Calculated properties

compound  system  functional  remark  result
lone Al adatom on an Ga-doped Al(111) surface (1/4 of top-layer sites substituted)  -  transition-state theory on RPBE with r2SCAN+rVV10's prefactor  not checked against measurements; the added element's arrangement is assumed; the prefactor is assumed, and may be tenfold off  rate per path of exchange with a surface atom (25 °C) 1.9e+07 s⁻¹; rate per path of exchange with a surface atom (100 °C) 2.1e+08 s⁻¹; rate per path of exchange with a surface atom (250 °C) 3.3e+09 s⁻¹; rate per path of exchange with a surface atom (400 °C) 1.5e+10 s⁻¹
Ga-site Mg with added H close to the a-SiO2/a-InGaZnO4 interface  2.7 angstroms inside the InGaZnO4 (amorphous) from interface 1  HISS  one site in one model; a metastable level in HSE06; involves a charge at which the stack's own anions bond to each other; the same calculation in HSE06 missed its lab check  transition level above valence band of amorphous InGaZnO4 (+2/+1) 1.57 eV